DFT results

Formula	Theory	Remark	Result
SrZrO3–SrSnO3 heterointerface, coherently strained to (001)-oriented SrZrO3	a dielectric-dependent hybrid with spin–orbit coupling	-	valence band offset (SrZrO3 relative to SrSnO3) 0.069 eV; computed energy gap of SrZrO3 5.925 eV; computed energy gap of SrSnO3 4.023 eV
AlN (10-10) with a Ni3Sn4 overlayer	r2SCAN	-	energy per unit interface area 2.24 J/m2
bilayer with SnS2 on top of ZrSSe	r²SCAN+rVV10	-	interlayer binding energy 13.05 meV/Å^2; d_interlayer 3.404 Å; potential step due to the interface dipole -0.055 eV
β-Al1.25In0.25Ga0.5O3–β-(Al0.125Ga0.875)2O3 heterointerface, coherently strained to (001)-oriented β-Al1.25In0.25Ga0.5O3	a dielectric-dependent hybrid with spin–orbit coupling	-	conduction band offset (β-(Al0.125Ga0.875)2O3 relative to β-Al1.25In0.25Ga0.5O3) -0.468 eV; computed energy gap of β-Al1.25In0.25Ga0.5O3 5.997 eV; computed energy gap of β-(Al0.125Ga0.875)2O3 5.346 eV
P-3m1 HfTe2(0001) on R-3m ScAlCO(01-12)	r²SCAN+rVV10 with HSE06 band edges	this method failed a lab check: a barrier's change between two metals on one substrate	Schottky barrier height for electrons 1.05 eV; Schottky barrier height for holes 0.12 eV
tetragonal FePt (101) contact to cubic K2Pt (111)	r²SCAN+rVV10 with HSE06 band edges	this method failed a lab check: a barrier's change between two metals on one substrate	Schottky barrier height for electrons 0.24 eV; Schottky barrier height for holes 1.58 eV
Ag(111) on Zr-ended CaZrO3(010) (orthorhombic perovskite structure)	r²SCAN+rVV10 with HSE06 band edges	-	Schottky barrier height for electrons 2.35 eV
tetragonal InGaSb2 (001) [zincblende (100)] deposited on tetragonal AgInTe2 (001), fit 4	r²SCAN+rVV10 with dielectric-dependent hybrid r²SCAN band edges	not checked against measurements	valence band offset (InGaSb2 relative to AgInTe2) 0.33 eV; conduction band offset (InGaSb2 relative to AgInTe2) -0.54 eV